DFT results

Calculations on gaseous H2 (name: hydrogen) with binary-encounter-Bethe (BEB) theory on Hartree-Fock orbitals with an ωB97M-V threshold (remark: not checked against measurements) yield a total electron ionization cross section at 500 eV of 0.380 Å² and a total electron ionization cross section at 1000 eV of 0.227 Å².

Calculations on gaseous SnF4 (name: tin tetrafluoride) with binary-encounter-Bethe (BEB) theory on Hartree-Fock orbitals with an ωB97M-V threshold (remark: not checked against measurements) yield a total electron ionization cross section at 500 eV of 4.05 Å² and a total electron ionization cross section at 1000 eV of 2.59 Å².